{"formula": "rutile SnO₂", "case": "Al(Sn)-Al(Sn) associate, charge 0, spin 1, about C1 symmetry, nucleus: Sn with 6 O at 2.02 to 2.23 Å, 3.74 Å from the atom with the most spin", "xc": "HSE06 hybrid DFT", "net spin on the atom (in its Voronoi cell) [electrons]": -0.006, "net s spin on the atom (in its PAW sphere) [electrons]": -0.003, "net p spin on the atom (in its PAW sphere) [electrons]": -0.006, "net d spin on the atom (in its PAW sphere) [electrons]": -0.003, "net f spin on the atom (in its PAW sphere) [electrons]": 0.001}
{"formula": "3C-SiC", "case": "vanadium at the Si position, 3C polytype, charge 0, spin 1/2, about D2d symmetry, nucleus: V with 4 C at 1.96 Å, part of the defect and with the most spin", "xc": "HSE06 hybrid DFT", "net spin on the atom (in its Voronoi cell) [electrons]": 1.014, "net s spin on the atom (in its PAW sphere) [electrons]": 0.009, "net d spin on the atom (in its PAW sphere) [electrons]": 0.990}
{"formula": "cubic Y₂O₃", "sg": "Ia-3", "case": "Oᵢ-Zr(Y) associate, charge 0, spin 1/2, on the Y site with 6 O at a mean 2.28 Å, about C1 symmetry, nucleus: Zr with 7 O at 2.12 to 2.25 Å, part of the defect, 2.12 Å from the atom with the most spin", "xc": "DD-PBE0 on HSE06 geometries", "remark": "this charge is never the stable one", "net spin on the atom (in its Voronoi cell) [electrons]": -0.017}
{"formula": "cubic GaP", "case": "Zn(Ga)-Cd(Ga) associate, charge -1, spin 1/2, about Cs symmetry, nucleus: Cd with 4 P at 2.48 to 2.55 Å, part of the defect, 2.55 Å from the atom with the most spin", "xc": "PBEsol on HSE06 geometries", "net spin on the atom (in its Voronoi cell) [electrons]": 0.040}
{"formula": "hexagonal La2O3", "sg": "P-3m1", "case": "Co on La's site, charge 0, spin 2, about Cs symmetry, nucleus: La with 7 O at 2.36 to 2.73 Å, 3.96 Å from the atom with the most spin, mean of 2 alike", "xc": "HSE06 hybrid DFT", "net spin on the atom (in its Voronoi cell) [electrons]": 0.005, "net p spin on the atom (in its PAW sphere) [electrons]": 0.001, "net d spin on the atom (in its PAW sphere) [electrons]": 0.002, "net f spin on the atom (in its PAW sphere) [electrons]": 0.001}
{"formula": "Hf1 O4 Zr1", "sg": "Pc", "case": "C(O)-C(O) associate, polar orthorhombic phase, Hf and Zr in alternate (001) planes, charge -1, spin 1/2, on the O site with 2 Hf and 2 Zr at a mean 2.19 Å and the O site with 2 Hf and 2 Zr at a mean 2.19 Å, about C1 symmetry, nucleus: Hf with 6 O at 2.04 to 2.42 Å and 1 C at 2.56 Å, 2.56 Å from the atom with the most spin", "xc": "DD-PBE0 on HSE06 geometries", "remark": "this charge is never the stable one", "net spin on the atom (in its Voronoi cell) [electrons]": 0.056}
{"formula": "zinc-blende SiGe", "case": "point defect Pt(Si), an ordered alloy, charge +1, spin 1/2, about C3v symmetry, nucleus: Pt with 4 Ge at 2.42 to 2.43 Å, part of the defect and with the most spin", "xc": "DD-PBE0 on HSE06 geometries", "remark": "sensitive to the k-mesh", "net spin on the atom (in its Voronoi cell) [electrons]": 0.203}
{"formula": "diamond cubic Si", "sg": "Fd-3m", "case": "Se(Si)-In(Si) associate, charge 0, spin 1/2, about C3v symmetry, nucleus: Si with 4 Si at 2.35 to 2.36 Å, 3.86 Å from the atom with the most spin, mean of 3 alike", "xc": "r2SCAN on HSE06 geometries", "remark": "probably depends on the cell's size", "net spin on the atom (in its Voronoi cell) [electrons]": 0.010}
{"formula": "diamond-cubic Ge", "sg": "Fd-3m", "case": "N(Ge)-In(Ge) associate, at the measured lattice, charge -1, spin 1/2, about C3v symmetry, nucleus: In with 1 N at 2.32 Å and 3 Ge at 2.60 Å, part of the defect, 3.46 Å from the atom with the most spin", "xc": "HSE06 hybrid DFT", "remark": "the cell is far too small for this state; sensitive to the k-mesh", "net spin on the atom (in its Voronoi cell) [electrons]": 0.025, "net p spin on the atom (in its PAW sphere) [electrons]": 0.017}
{"formula": "m-HfO₂", "case": "Nb(Hf)-Ca(Hf) associate, charge 0, spin 1/2, about C1 symmetry, nucleus: Hf with 7 O at 2.04 to 2.25 Å, 3.79 Å from the atom with the most spin", "xc": "r2SCAN on HSE06 geometries", "remark": "this charge is never the stable one", "net spin on the atom (in its Voronoi cell) [electrons]": -0.001}
{"formula": "rutile (TiO₂)", "case": "point defect Pt(Ti), charge -1, spin 1/2, about D2h symmetry, nucleus: Ti with 6 O at 1.91 to 2.01 Å, 2.95 Å from the atom with the most spin, mean of 2 alike", "xc": "HSE06 hybrid DFT", "net spin on the atom (in its Voronoi cell) [electrons]": 0.024, "net d spin on the atom (in its PAW sphere) [electrons]": 0.024}
{"formula": "InGaZnO4", "sg": "P2/m", "case": "Li on Zn's site next to Zn on Ga's site, Ga and Zn ordered in rows, charge +1, spin 3/2, about C1 symmetry, nucleus: Ga with 5 O at 1.87 to 2.14 Å, 1.91 Å from the atom with the most spin", "xc": "PBEsol on HSE06 geometries", "net spin on the atom (in its Voronoi cell) [electrons]": -0.007}
{"formula": "alpha-quartz SiO₂", "sg": "P3₂21", "case": "S(O)-N(O) associate, charge 0, spin 1/2, about C1 symmetry, nucleus: Si with 3 O at 1.61 to 1.62 Å and 1 N at 1.69 Å, 1.69 Å from the atom with the most spin", "xc": "r2SCAN on HSE06 geometries", "net spin on the atom (in its Voronoi cell) [electrons]": 0.005}
{"formula": "HfSiO4", "sg": "I41/amd", "case": "P on Si's site next to Y on Hf's site, charge -1, spin 1/2, about C1 symmetry, nucleus: Hf with 8 O at 2.08 to 2.28 Å, 3.45 Å from the atom with the most spin", "xc": "DD-PBE0 on HSE06 geometries", "remark": "this charge is never the stable one", "net spin on the atom (in its Voronoi cell) [electrons]": 0.005}
{"formula": "monoclinic ZrO2", "sg": "P21/c", "case": "Ta on Zr's site next to interstitial H, charge +1, spin 1/2, about C1 symmetry, nucleus: Zr with 7 O at 2.05 to 2.28 Å, 3.43 Å from the atom with the most spin", "xc": "HSE06 hybrid DFT", "remark": "this charge is never the stable one", "net spin on the atom (in its Voronoi cell) [electrons]": 0.006, "net s spin on the atom (in its PAW sphere) [electrons]": 0.001, "net d spin on the atom (in its PAW sphere) [electrons]": 0.005}
{"formula": "diamond (C)", "case": "N(C)-Mg(C) associate, charge +1, spin 1, about C3v symmetry, nucleus: C with 4 C at 1.49 to 1.56 Å, 1.49 Å from the atom with the most spin, mean of 6 alike", "xc": "r2SCAN on HSE06 geometries", "net spin on the atom (in its Voronoi cell) [electrons]": 0.010}
{"formula": "quartz-type GeO₂", "case": "Hf(Ge)-Hf(Ge) associate, charge +1, spin 1/2, about C1 symmetry, nucleus: Hf with 5 O at 1.92 to 2.28 Å, part of the defect, 2.13 Å from the atom with the most spin", "xc": "DD-PBE0 on HSE06 geometries", "remark": "a lower, rearranged state exists", "net spin on the atom (in its Voronoi cell) [electrons]": -0.021}
{"formula": "β-Si3N4", "sg": "P63/m", "case": "C on Si's site next to Mg on Si's site, charge -1, spin 1/2, about C1 symmetry, nucleus: Si with 4 N at 1.70 to 1.74 Å, 1.7 Å from the atom with the most spin", "xc": "DD-PBE0 on HSE06 geometries", "net spin on the atom (in its Voronoi cell) [electrons]": 0.008}
{"formula": "zinc-blende InP", "case": "P(In)-C(P) associate, charge 0, spin 1/2, about Cs symmetry, nucleus: In with 4 P at 2.56 to 2.58 Å, 2.58 Å from the atom with the most spin", "xc": "HSE06 hybrid DFT", "net spin on the atom (in its Voronoi cell) [electrons]": 0.042, "net s spin on the atom (in its PAW sphere) [electrons]": 0.009, "net p spin on the atom (in its PAW sphere) [electrons]": 0.017, "net d spin on the atom (in its PAW sphere) [electrons]": 0.007}
{"formula": "wurtzite AlN", "case": "Zr(Al)-O(N) associate, charge +1, spin 1/2, about Cs symmetry, nucleus: Zr with 4 N at 2.04 to 2.69 Å and 1 O at 2.20 Å, part of the defect and with the most spin", "xc": "r2SCAN on HSE06 geometries", "net spin on the atom (in its Voronoi cell) [electrons]": 0.638}
{"formula": "wurtzite GaN", "sg": "P6₃mc", "case": "point defect K(Ga), charge 0, spin 1, about Cs symmetry, nucleus: K with 5 N at 2.35 to 3.05 Å, part of the defect, 2.35 Å from the atom with the most spin", "xc": "HSE06 hybrid DFT", "net spin on the atom (in its Voronoi cell) [electrons]": 0.080, "net s spin on the atom (in its PAW sphere) [electrons]": 0.004, "net p spin on the atom (in its PAW sphere) [electrons]": 0.036, "net d spin on the atom (in its PAW sphere) [electrons]": 0.019}
{"formula": "beta-Ga₂O₃", "sg": "C2/m", "case": "Vac(Ga)-Sn(Ga) associate, charge 0, spin 1, on the Ga site with 4 O at a mean 1.84 Å and the Ga site with 4 O at a mean 1.84 Å, about C2h symmetry, nucleus: Sn with 6 O at 2.03 to 2.06 Å, part of the defect, 3.68 Å from the atom with the most spin", "xc": "PBEsol on HSE06 geometries", "net spin on the atom (in its Voronoi cell) [electrons]": -0.001}
{"formula": "zinc-blende GaAs", "sg": "F-43m", "case": "point defect Ir(Ga), charge +1, spin 1/2, about C3v symmetry, nucleus: Ir with 4 As at 2.38 to 2.40 Å, part of the defect and with the most spin", "xc": "HSE06 hybrid DFT", "remark": "sensitive to the k-mesh", "net spin on the atom (in its Voronoi cell) [electrons]": 0.439, "net s spin on the atom (in its PAW sphere) [electrons]": 0.019, "net p spin on the atom (in its PAW sphere) [electrons]": 0.015, "net d spin on the atom (in its PAW sphere) [electrons]": 0.314, "net f spin on the atom (in its PAW sphere) [electrons]": -0.001}
{"formula": "alpha-Al₂O₃", "sg": "R-3c", "case": "Y(Al)-La(Al) associate, charge +1, spin 1/2, about C1 symmetry, nucleus: Y with 10 O at 2.02 to 3.06 Å, part of the defect, 2.51 Å from the atom with the most spin", "xc": "HSE06 hybrid DFT", "net spin on the atom (in its Voronoi cell) [electrons]": -0.007, "net s spin on the atom (in its PAW sphere) [electrons]": -0.002, "net p spin on the atom (in its PAW sphere) [electrons]": -0.003, "net d spin on the atom (in its PAW sphere) [electrons]": -0.010, "net f spin on the atom (in its PAW sphere) [electrons]": 0.001}